DFT results

According to GGA-PBEsol, the (010) facet of Hg4S2SeTe in Cm (slab thickness = 4.3 Å) has an E_vac − E_CBM of 4.10 eV.

At the GGA-PBEsol level, the (11-20) facet of HfMoC in P3m1 (slab thickness = 6.3 Å) shows a DOS near EF (about ±0.2 eV) of 0.709 states/eV per atom.

At the r²SCAN level, the (10-10) facet of hexagonal ditantalum nitride in P-31m (slab thickness = 13.7 Å) shows a DOS near EF (about ±0.2 eV) of 0.516 states/eV per atom.

According to MACE-MPA-0 (machine-learned potential), a neutral Al vacancy in Mg2InAl3O8 in R-3m (28 atoms per supercell, pure elements as reference) has an E_f of 11.26 eV.